Computed values

We ran r2SCAN meta-GGA on Pd5GaSb in P4/mmm and found that its quadrupole coupling size (Sb) is 98.0 MHz and its highest NQR line (Sb) is 29.4 MHz.